NiAs-type BaO [P63/mmc], -2.4% uniaxial strain along [1-100] by WC => wavenumber of the lowest-lying optical phonon at the Brillouin zone centre (negative if imaginary) 85.16 cm-1
Ti6PdPt [Pm-3] by HISS (remark: without LO-TO splitting) => highest-frequency Γ mode without LO–TO splitting 301 cm-1